Calculated properties

According to r2SCAN+rVV10 shifted to the HSE06 gap, Cs3GeSe3 [C2/c] has a calculated excess of the optical onset over the energy gap of 0.09 eV, a direct absorption onset at α = 10 μm⁻¹ of 2.83 eV, a direct absorption coefficient at 589 nm of 0.00 per μm and a maximum theoretical PV efficiency for a 0.5-micrometer-thick absorber (direct absorption only) of 9.6 %. At the r2SCAN+rVV10 shifted to the HSE06 gap level, Ba2Bi2Se5 [P-3m1] shows a calculated excess of the optical onset over the energy gap of 0.65 eV, a direct absorption onset at α = 10 μm⁻¹ of 2.26 eV, a direct absorption coefficient at 589 nm of 3.7 per μm and a maximum theoretical PV efficiency for a 0.5-micrometer-thick absorber (direct absorption only) of 19.6 %. According to r2SCAN+rVV10 shifted to the HSE06 gap, Ba3Bi4 [Fdd2] has a calculated excess of the optical onset over the energy gap of 0.20 eV, a direct absorption onset at α = 10 μm⁻¹ of 1.05 eV, a direct absorption coefficient at 589 nm of 27 per μm and a maximum theoretical PV efficiency for a 0.5-micrometer-thick absorber (direct absorption only) of 12.1 %. At the r2SCAN+U shifted to the HSE06 gap level, Mg30FeAlO32 [P4/mmm] shows a calculated excess of the optical onset over the energy gap of 3.21 eV, a direct absorption onset at α = 10 μm⁻¹ of 6.16 eV, a direct absorption coefficient at 589 nm of 0.00 per μm and a maximum theoretical PV efficiency for a 0.5-micrometer-thick absorber (direct absorption only) of 0.2 %. According to r2SCAN+rVV10 shifted to the HSE06 gap, Li3Y2PuTe6 [C2/m] has a calculated excess of the optical onset over the energy gap of 0.42 eV, a direct absorption onset at α = 10 μm⁻¹ of 2.86 eV, a direct absorption coefficient at 589 nm of 4.4 per μm and a maximum theoretical PV efficiency for a 0.5-micrometer-thick absorber (direct absorption only) of 18.5 %. According to r2SCAN+rVV10 shifted to the HSE06 gap, Ga4SnSe7 [Pc] has a calculated excess of the optical onset over the energy gap of 0.18 eV, a direct absorption onset at α = 10 μm⁻¹ of 3.30 eV, a direct absorption coefficient at 589 nm of 0.00 per μm and a maximum theoretical PV efficiency for a 0.5-micrometer-thick absorber (direct absorption only) of 6.8 %. At the r2SCAN+rVV10 shifted to the HSE06 gap level, Ag4I2BrCl [I-42m] shows a calculated excess of the optical onset over the energy gap of 0.10 eV, a direct absorption onset at α = 10 μm⁻¹ of 3.87 eV, a direct absorption coefficient at 589 nm of 0.00 per μm and a maximum theoretical PV efficiency for a 0.5-micrometer-thick absorber (direct absorption only) of 10.6 %. According to r2SCAN shifted to the HSE06 gap, CeNp3O8 [Cmmm] has a calculated excess of the optical onset over the energy gap of 0.07 eV, a direct absorption onset at α = 10 μm⁻¹ of 2.14 eV, a direct absorption coefficient at 589 nm of 4.6 per μm and a maximum theoretical PV efficiency for a 0.5-micrometer-thick absorber (direct absorption only) of 20.7 %.